First-principles data

a-InGaZnO4 (cooled at 270 K/ps) with interstitial O, E_F − E_CBM = 0, Δμ = 0 with respect to ½O2 by DFT-HSE06 (remark: a learned potential made the glass; not checked against measurements, and a related check on crystals missed) -> formation energy spread (1σ) over sites at charge 0 0.21 eV, formation energy spread (1σ) over sites at charge -2 0.37 eV